First-principles data

As measured, Li3AlF6 (Pna21) has a refractive index of 1.3714. Calculations on Li3AlF6 (C2) with r²SCAN, of the electrons alone, at long wavelengths yield a refractive index of 1.372 and an optical anisotropy Δn of 0.020.

Calculations on La2MgSnO6 (P21/c) with r²SCAN, of the electrons alone, at long wavelengths yield a refractive index of 2.057 and an optical anisotropy Δn of 0.036.

With r²SCAN+rVV10, we obtain for GeOSe (Cmc2₁, orthorhombic) a net spin moment of 0.00 μB per atom.

With HSE06, we obtain for NaAsP2Se6 (R3) a calculated band gap of 2.07 eV.

In the lab, PbS (rocksalt, Fm-3m) shows a smallest direct gap of 0.41 eV (300 K, direct). With G₀W₀@HSE06, we obtain for PbS (P6₃/mmc, hexagonal) (start: HSE06) a lowest direct HSE06+G0W0 bandgap of 0.56 eV and a minimum direct gap minus fundamental gap (G0W0 on HSE06) of 0.00 eV.

Calculations on MgAlGe (P4/nmm, tetragonal) with r²SCAN yield an integrated solar absorptance A_sol of an optically flat surface of 33 %, a localized surface plasmon resonance quality factor −ε1/ε2 at 633 nm of 0.29 and a reflectance R at λ = 633 nm of 53 %.

With r²SCAN, we obtain for Hg₄Sb₄O₅Br₆ (P2₁/c, monoclinic) an E_f of -0.93 eV/atom.

With HSE06, we obtain for BaAlSiH (P3m1, trigonal) a calculated band gap of 1.19 eV.